formula, system, theory, remark, isotropic ¹⁷O hyperfine coupling [MHz], principal ¹⁷O hyperfine value (smallest in size) [MHz], principal ¹⁷O hyperfine value (middle in size) [MHz], principal ¹⁷O hyperfine value (largest in size) [MHz]
low-density non-crystalline InGaZnO4 (mass density 4.75 g/cm³), "O atom (neighbours Zn at 1.97 Å (which has 4 O), In at 2.06 Å (4 O), In at 2.10 Å (5 O); 2.63 Å from the defect) at an O vacancy (charge +1; the missing O was bonded to 3 In; nearest metals In at 2.1 Å, In at 2.3 Å, In at 2.5 Å, Ga at 3.2 Å and Zn at 3.6 Å)", r2SCAN, not checked against measurements; a learned potential made the glass; it may ionize in a larger cell; this form is never the stable one in HSE06, -103, -96.0, -97.0, -116